At the transition-state theory on rev-vdW-DF2//r²SCAN+rVV10 level, the reaction C3H9Si* + HNMe2 → C5H15NSi + H* (HNMe2 = dimethylamine) at a full inhibitor layer of (dimethylamino)trimethylsilane (bound by SiMe3(NMe2) + H* → SiC3H9* + C2H7N; 0.7 per nm²) on methylated amorphous SiO2 (a model of SiOCH), with 2.8 Si-CH3 and 1.4 OH per nm² (1.45 nm² cell, gas at 10 Pa) (remark: r2SCAN+rVV10 missed its lab check on layers' densities and losses; one patch of a glass that a learned potential made; the slab may have a lower form) shows an Arrhenius activation energy of the gaseous product's desorption step, 250 °C of 0.63 eV and a 250 °C desorption rate constant of the gaseous product, as log10(k/s⁻¹) of 12.1.
According to transition-state theory on optB88-vdW//r²SCAN+rVV10, the reaction Ru(tmm)(CO)3 → Ru(tmm)(CO)2* + CO* (Ru(tmm)(CO)3 = tricarbonyl(trimethylenemethane)ruthenium) at a full inhibitor layer of imidazole (bound by imidazole → C3H3N2* + ½ H2; 3.9 per nm²) on clean TiN(100) surface (1.78 nm² surface unit cell, gas-phase pressure of 10 Pa) (remark: not checked against measurements; from a constrained structure, not a true saddle; other bonds change too; the inhibitors move aside, over an unknown barrier; the product can fall back, so it assumes a further step that takes 1 s; with estimated vibrations) has a common logarithm of the net per-site reaction rate in s⁻¹ at 150 °C, competition from other reactions ignored of -22.7, a common logarithm of the net per-site reaction rate in s⁻¹ at 250 °C, competition from other reactions ignored of -20.9 and a common logarithm of the net per-site reaction rate in s⁻¹ at 350 °C, competition from other reactions ignored of -19.7.
According to rev-vdW-DF2//r²SCAN+rVV10, the reaction Hf(NMe2)4 → HfC8H24N4(H)* (in which the surface's O-H bond parts, with what it took from the surface in brackets; Hf(NMe2)4 = tetrakis(dimethylamido)hafnium) at a full inhibitor layer of 1-hexyne (bound by BuCCH + OH* → C6H9* + H2O; 5.0 per nm²), less one molecule per cell, on amorphous HfO2 with 6.7×10¹⁴ OH/cm² (1.19 nm² supercell) (remark: not checked against measurements; one patch of a glass that a learned potential made) has a reaction energy with the products still adsorbed, referenced to the separated reactants of -0.58 eV.
According to transition-state theory on r²SCAN+rVV10, the reaction C2H6Si* → CH3* + CH3Si* at a full inhibitor layer of dichlorodimethylsilane (bound by SiMe2Cl2 → SiC2H6* + 2 Cl*; 2.0 per nm²) on clean (110) surface of tungsten (1.48 nm² supercell) (remark: this method missed its lab check on layers' densities and losses; other bonds change too; with estimated vibrations) has an Arrhenius activation energy of the forward reaction at 250 °C of 0.43 eV, a log₁₀(A_f/s⁻¹) at 250 °C of 13.2, a common logarithm of the forward-reaction rate coefficient in s⁻¹ at 250 °C of 9.1 and a log₁₀ of the forward reaction rate per surface site (s⁻¹) at 250 °C, back reaction ignored of 9.1.